{"compound": "Si(111) fully capped with H on top Si sites, 7.8 nm⁻² of which have been exchanged for F", "system": "one impact of a neutral 50 eV Ar atom, incident along the normal, on a line that passes 1.72 Å from F 1.6 Å above the top and 1.72 Å from Si at the top, slab at 0 K, at the moment of the greatest force on the projectile", "method": "HSE06 on r2SCAN geometries", "remark": "not checked against measurements; one trajectory, not a mean", "potential energy change ΔE_pot from the resting slab and far-off projectile [eV]": 24.84}